Calculated properties

crystal; space group; system; functional; result
SrI₂; Pbca, No. 61; Te(I) (3-fold site), substituted fraction x = 1/16; r2SCAN+D3(BJ); "computed largest E_g near the Fermi energy 2.854 eV; computed E_LUMO − E_HOMO 0.958 eV"
Ca2Al2O5; Fmmm; -; hybrid DFT (HSE06); "computed largest E_g near the Fermi energy 5.155 eV; computed E_LUMO − E_HOMO 5.155 eV"
Al₅NP₄; I-4, No. 82; -; rMS-RPBEl; "computed largest E_g near the Fermi energy 1.727 eV; computed E_LUMO − E_HOMO 1.727 eV"
WMoSe₃Te; P-6m2, No. 187; -; DD-RSH-CAM; "computed largest E_g near the Fermi energy 0.902 eV; computed E_LUMO − E_HOMO 0.902 eV"
SrS2O6; -; Cl substituting for S in a sheet, 12.5% Cl; HISS; "computed largest E_g near the Fermi energy 3.444 eV; computed E_LUMO − E_HOMO 3.444 eV; net spin magnetization integrated over the cell 1 μ_B; largest atomic spin magnetic moment 0.147 μ_B"
Mg₂Cd₃Se₂Te₃; Cm, No. 8; -; WC; "computed largest E_g near the Fermi energy 1.052 eV; computed E_LUMO − E_HOMO 1.052 eV"
MgCd₂SeTe₂; C2, No. 5; S(Se), substituted fraction x = 1/4; PBEsol0; "computed largest E_g near the Fermi energy 1.815 eV; computed E_LUMO − E_HOMO 1.815 eV"
TeBr₄; P-1, No. 2; neutral Teᵢ, 30-atom simulation cell; DD-PBE0; "computed largest E_g near the Fermi energy 2.268 eV; computed E_LUMO − E_HOMO 2.268 eV"